First-principles data

## GeSSe, freestanding sheet, isotropic in-plane strain of +0.8%
RPBE+D3 results
remark: doubtful
valence band maximum below the vacuum level: 5.69 eV

## BiSbSe2Te, sheet
HSE06 results
remark: doubtful
valence band maximum below the vacuum level: 5.89 eV

## Zn2NCl, freestanding sheet
PW91 results
remark: doubtful
valence band maximum below the vacuum level: 4.11 eV

## SnSSe, freestanding sheet
PBE results
valence band maximum below the vacuum level: 6.20 eV